* LiCuGa2Se2S2 (space group C2, monoclinic): HSE06 theoretical density 4.309 g/cm³, mean nearest-neighbour distance 2.346 Å, a-axis length 12.59 Å, b-axis lattice constant 5.393 Å, unit-cell parameter c 5.396 Å, angle between the a and c axes of the conventional cell 114.7 °
* TlAlS2 (space group I-4m2, tetragonal): PET-MAD-S 1.6 (machine-learned potential) direction-averaged lattice contribution to the thermal conductivity at 300 K 2.675 W/m-K, basal-plane (⊥ c) lattice thermal conductivity at T = 300 K 3.764 W/m-K, lattice contribution to the c-axis thermal conductivity at 300 K 0.498 W/m-K, κl,avg (300 K, no isotope scattering) 2.694 W/m-K
* MgScCu2 (space group Fm-3m, cubic), +2% biaxial strain in the (111) plane: HSE06 cell volume per atom 16.9 A^3/atom
* SnSi2Ge3 (space group Imm2, orthorhombic): r²SCAN+rVV10 harmonic mean of the directional hole effective masses 0.118 m_e